{"compound": "α-cristobalite SiO₂(101) with a single-silanol density of 4.9 nm⁻²", "system": "loss peak (mostly the antisymmetric C-H stretch of CH3 bonded to Si) in the infrared difference spectrum (after less before, reacting groups only, field normal to the surface, 20 cm-1 line width) of the step O-SiMe3* + Al2Me6 → O-Al2Me5* + SiMe4 (earlier: SiMe3(NMe2) binds at O-H and loses NMe2 as HNMe2), 1.6 nm² surface cell", "method": "r²SCAN+rVV10", "remark": "such values missed their lab check in r2SCAN+rVV10; the product may have lower forms", "wave number (harmonic) [cm-1]": 3102}
{"compound": "2×1-reconstructed Ge(001), otherwise Cl-terminated", "system": "reaction Ge2H6(g) → Ge2H5* + H* (dissociative adsorption) at the two atoms of one dimer (bare Ge and bare Ge), 2.56 nm² supercell", "method": "transition-state theory on HSE06-D3(BJ)//r²SCAN+rVV10", "remark": "r2SCAN+rVV10 missed its lab check on barriers", "log rate (base 10, s⁻¹ per free site) with the gas at 1 Torr as the initial state, at 400 °C": 4.4, "log rate (base 10, s⁻¹ per free site) with the gas at 1 Torr as the initial state, at 500 °C": 4.0, "log10 of the rate coefficient in s⁻¹ for crossing the barrier out of the adsorbed state at 300 °C": 7.6, "log10 of the rate coefficient in s⁻¹ for crossing the barrier out of the adsorbed state at 400 °C": 8.3, "log10 of the rate coefficient in s⁻¹ for crossing the barrier out of the adsorbed state at 500 °C": 8.9}
{"compound": "a-In–Ga–Zn–O with cation ratio In:Ga:Zn = 2:1:3", "system": "O atom (bonded to 1 In and 3 Zn; 3.08 Å from the defect) at interstitial H (charge -1; as a hydroxyl; nearest metals Zn at 2.3 Å, Zn at 2.3 Å, Zn at 2.5 Å, Zn at 2.6 Å and Zn at 2.8 Å)", "method": "r2SCAN", "remark": "such values missed their lab check; a learned potential made the glass; metals trap two of the electrons, and in HSE06 such forms are almost never as stable as charge +1; includes a lasting rearrangement of the glass", "¹⁷O NMR quadrupolar coupling parameter C_Q [MHz]": 1.29, "asymmetry ηQ of the quadrupole coupling tensor": 0.50}
{"compound": "beta-silicon nitride", "system": "Mg–Hf complex (Mg_Si–Hf_Si), overall spin moment 1 μB when the defect charge is -1, 0 μB when it is -2", "method": "HISS + one-dimensional multiphonon theory with HSE06 coupling", "remark": "from an extrapolated curve; other routes probably dominate; such values missed their lab check badly, and real capture can be far faster", "hole trapping cross-section at 300 K, direct multiphonon mechanism, trap charge -2 before capture [cm²]": 3.7e-16}